In2GaAs2Sb in P-3m1, -1.6% isotropic strain within the (0001) plane by PBE → strain normal to the (0001) plane 1.933 %
InSbNi2O6 in R3, -1% isotropic strain within the (0001) plane by PBEsol → strain normal to the (0001) plane 1.156 %
Be in P63/mmc, -0.8% biaxial strain in the (0001) plane by PBEsol → strain normal to the (0001) plane 0.039 %
Mo4S3Se5 in P3m1, -1.6% biaxial strain in the (0001) plane by PBE+D3(BJ) → strain normal to the (0001) plane 0.616 %